CoNi2Si6 (Immm)
functional: r2SCAN
cell length a: 3.768 angstrom
length of lattice vector b: 5.345 angstrom
unit-cell edge length c: 11.34 angstrom

SnGe7 (Amm2)
functional: r2SCAN
cell length a: 4.094 angstrom
length of lattice vector b: 8.200 angstrom
unit-cell edge length c: 11.61 angstrom

Cu3Sn (P63/mmc), lead substitutional on tin (Pb_Sn), dopant: Pb, 25%
functional: r2SCAN
cell length a: 5.590 angstrom
unit-cell edge length c: 4.250 angstrom
avg. dopant–NN distance (12 neighbors): 2.791 angstrom
relative change in volume per atom: 2.071 %

Y2C2IBr, phosphorus substitutional on bromine (P_Br) in a sheet, substitution level 1/4
functional: PBE
cell length a: 3.892 angstrom
length of lattice vector b: 7.227 angstrom
distance between the outermost atomic planes: 6.791 angstrom
avg. dopant–NN distance (3 neighbors): 2.657 angstrom
areal strain based on area per atom: 1.743 %

Ru5Ir (P-6m2), silver substitutional on ruthenium (Ag_Ru) (site 2 of 3), dopant: Ag, 2.22%
functional: PBEsol
cell length a: 2.700 angstrom
unit-cell edge length c: 12.82 angstrom
avg. dopant–NN distance (12 neighbors): 2.716 angstrom
relative change in volume per atom: 0.366 %

aluminum phosphide (AlP) (I-4m2), ε_biaxial = -2%, strain plane (001)
functional: PBEsol
cell length a: 3.790 angstrom
unit-cell edge length c: 5.595 angstrom

Au3In, (100) film, about 7 Å thick
functional: PBEsol
cell length a: 5.138 angstrom
length of lattice vector b: 5.903 angstrom
average nearest-neighbor distance: 2.905 angstrom
distance between the outermost atomic planes: 5.061 angstrom

InGa2PAs2 (I-4m2)
functional: PBEsol
cell length a: 4.043 angstrom
unit-cell edge length c: 17.26 angstrom
density: 5.122 g/cc
average nearest-neighbor distance: 2.452 angstrom
shortest interatomic distance d_min: 2.403 angstrom

SrCu2O3 (Pmmn)
functional: PBE
cell length a: 3.978 angstrom
length of lattice vector b: 11.57 angstrom
unit-cell edge length c: 3.575 angstrom

HfZr3N4 (Pmmm), bismuth substitutional on zirconium (Bi_Zr) (site 1 of 2), dopant: Bi, 16.7%
functional: r2SCAN
cell length a: 3.293 angstrom
length of lattice vector b: 4.616 angstrom
unit-cell edge length c: 6.585 angstrom
avg. dopant–NN distance (6 neighbors): 2.416 angstrom
relative change in volume per atom: 4.901 %

SrHF (I-4m2), O substituting for F, under +0.75% of biaxial strain in the (001) plane, 1 in 8
functional: PBEsol
cell length a: 4.112 angstrom
unit-cell edge length c: 5.687 angstrom
avg. dopant–NN distance (4 neighbors): 2.440 angstrom
relative change in volume per atom: -0.729 %

Cu2InScO4 (P-3m1)
functional: PBE
cell length a: 3.302 angstrom
unit-cell edge length c: 11.59 angstrom
density: 5.326 g/cc
average nearest-neighbor distance: 1.927 angstrom
shortest interatomic distance d_min: 1.838 angstrom